First-principles data

bare TiN(100) slab, reaction C2H5S2* → C2H4S + S* + H* at a full inhibitor layer of 1,2-ethanedithiol (bound by ethanedithiol → C2H5S2* + ½ H2; 3.4 per nm²), 1.78 nm² surface unit cell by RPBE//r2SCAN+rVV10 (remark: r2SCAN+rVV10 missed its lab check on layers' densities and losses) => activation barrier 2.48 eV, reaction energy (to the adsorbed products) 1.66 eV, reaction energy (to the separated products) 1.34 eV, desorption energy of the gaseous product -0.32 eV
bare a-HfO₂, reaction Ru(dmbd)(CO)3 → Ru(dmbd)(CO)2* + CO (Ru(dmbd)(CO)3 = tricarbonyl(2,3-dimethylbutadiene)ruthenium), 1.19 nm² surface unit cell by ωB97M-V//r2SCAN+rVV10 (remark: r2SCAN+rVV10 missed its lab check on barriers; a lower path may exist; one patch of a glass that a learned potential made) => activation barrier (from the adsorbed state) 1.49 eV, transition-state energy (relative to the separated reactants) 0.13 eV
(2×1)-O/Mo(110) with 1/2 ML of O at 3-fold sites, reaction HfCp(NMe2)3 → Hf(NMe2)3* + C5H5* (HfCp(NMe2)3 = (cyclopentadienyl)tris(dimethylamido)hafnium), 1.12 nm² surface unit cell by RPBE//r2SCAN+rVV10 (remark: r2SCAN+rVV10 missed its lab check on barriers; a higher saddle may lie on the way; crowded by its periodic images; the saddle may be that of another motion) => activation barrier (from the adsorbed state) 0.76 eV, transition-state energy (relative to the separated reactants) 2.71 eV
H-terminated Si(110) (one H per top-layer Si atom), reaction Si-H* + HfCp(NMe2)3 → Si-Hf(C5H5)(NMe2)2* + HNMe2 (HfCp(NMe2)3 = (cyclopentadienyl)tris(dimethylamido)hafnium), 1.25 nm² surface unit cell by r2SCAN+rVV10 (remark: this method missed its lab check on barriers; a higher saddle may lie on the way) => activation barrier (from the adsorbed state) 0.66 eV, transition-state energy (relative to the separated reactants) 0.05 eV
bare copper(100), reaction Ru(tmm)(CO)3 → C7H5O3Ru* + H* (by C-H scission; Ru(tmm)(CO)3 = tricarbonyl(trimethylenemethane)ruthenium), 1.01 nm² surface unit cell by optB88-vdW//r2SCAN+rVV10 (remark: r2SCAN+rVV10 missed its lab check on barriers; the adsorbed molecule has a nearly broken bond) => activation barrier (from the adsorbed state) 1.78 eV
β-Si3N4(0001) with 6.0 OH and 6.0 NH per nm², carrying the product of O-H* + MoCp2H2 → O-MoH(C5H5)2* + H2, reaction MoH(C5H5)2* + H2 → MoH2(C5H5)* + CpH, 1.50 nm² surface unit cell by r2SCAN+rVV10 (remark: not checked against measurements; the slab has a lower form) => activation barrier (from the adsorbed state) 2.13 eV, transition-state energy (relative to the separated reactants) 2.06 eV, reaction energy (from the separated reactants to the separated products) 1.60 eV
native-oxide model for ruthenium consisting of a disordered RuO₂ layer on Ru(0001) with 3.8 OH per square nanometre, reaction O-H* + MoO2Br2 → O-MoOBr2(OH)*, 1.57 nm² surface unit cell by optB88-vdW//r2SCAN+rVV10 (remark: r2SCAN+rVV10 missed its lab check on barriers; a structure isn't fully relaxed; includes a change of the surface's moments; its electronic state is in doubt; one patch of a glass that a learned potential made; other bonds change too; the adsorbed molecule has a nearly broken bond) => activation barrier (from the adsorbed state) 1.07 eV
amorphous MoO3 with 4.1 OH per nm² (a model of molybdenum's native oxide), reaction Mo(MeCp)(CO)2(NO) → Mo(MeCp)(CO)(NO)* + CO (Mo(MeCp)(CO)2(NO) = dicarbonyl(methylcyclopentadienyl)(nitrosyl)molybdenum), 1.46 nm² cell by optB88-vdW//r2SCAN+rVV10 (remark: r2SCAN+rVV10 missed its lab check on barriers; from a constrained structure, not a true saddle; one patch of a glass that a learned potential made) => activation barrier (from the adsorbed state) 0.50 eV, transition-state energy (relative to the separated reactants) -0.78 eV
low-cristobalite SiO₂(101) carrying 4.9 surface-bound NH₂ species per nm², reaction Ru(tmm)(CO)3 → Ru(tmm)(CO)2* + CO (Ru(tmm)(CO)3 = tricarbonyl(trimethylenemethane)ruthenium), 1.63 nm² surface unit cell by rev-vdW-DF2//r2SCAN+rVV10 (remark: r2SCAN+rVV10 missed its lab check on barriers; a lower path may exist; the slab has a lower form; the surface is metastable, as it has a lower form) => activation barrier (from the adsorbed state) 1.57 eV, transition-state energy (relative to the separated reactants) 1.10 eV
OH-terminated 4H-SiC(0001) (one OH per surface Si atom), reaction O-H* + Ru(PhEt)(Et-chd) → O-Ru(Et-chd)(PhEt·H)* (Ru(PhEt)(Et-chd) = (1-ethyl-1,4-cyclohexadiene)(ethylbenzene)ruthenium), 0.98 nm² surface unit cell by optB88-vdW//r2SCAN+rVV10 (remark: r2SCAN+rVV10 missed its lab check on barriers; a lower path may exist; crowded by its periodic images; on the hexagonally stacked one of this polytype's two terraces) => activation barrier (from the adsorbed state) 2.18 eV, transition-state energy (relative to the separated reactants) 1.03 eV
bare Ru(0001), reaction C4H7O2* + H2 → nPrCOOH + H* at a full inhibitor layer of butanoic acid (bound by nPrCOOH → C4H7O2* + ½ H2; 6.3 per nm²), 1.57 nm² cell by optB88-vdW//r2SCAN+rVV10 (remark: r2SCAN+rVV10 missed its lab check on layers' densities and losses) => activation barrier (from the adsorbed state) 0.93 eV, transition-state energy (relative to the separated reactants) 0.65 eV, reaction energy (from the separated reactants to the adsorbed products) 0.35 eV, reaction energy (from the separated reactants to the separated products) 1.59 eV, reaction energy (from the separated reactants to the separated products, with the surface annealed) 1.42 eV, desorption energy of the gaseous product 1.24 eV
bare cobalt(0001), reaction Ru(acac)2(CO)2 → Ru(acac)2(CO)* + CO* (Ru(acac)2(CO)2 = bis(acetylacetonato)dicarbonylruthenium), 1.47 nm² surface unit cell by r2SCAN+rVV10 (remark: this method missed its lab check on barriers; crowded by its periodic images; the adsorbed molecule has a nearly broken bond) => activation barrier (from the adsorbed state) 1.11 eV
bare cubic TaN(100), distorted, reaction C2H3O2* → CH3* + CO2 at a full inhibitor layer of acetic acid (bound by AcOH → C2H3O2* + ½ H2; 5.2 per nm²), 1.54 nm² surface unit cell by RPBE//r2SCAN+rVV10 (remark: r2SCAN+rVV10 missed its lab check on layers' densities and losses; a higher saddle may lie on the way; the ideal slab's distortion is peculiar to this cell) => activation barrier 2.90 eV
H-covered Si₀.₅Ge₀.₅(100)-(2×1) in which both atoms of every dimer carry one H each, reaction Ge-H* + MoCl5 → Ge-MoCl4* + HCl, 1.22 nm² surface unit cell by optB88-vdW//r2SCAN+rVV10 (remark: r2SCAN+rVV10 missed its lab check on barriers; one random arrangement of the alloy) => activation barrier (from the adsorbed state) 0.60 eV, transition-state energy (relative to the separated reactants) -0.38 eV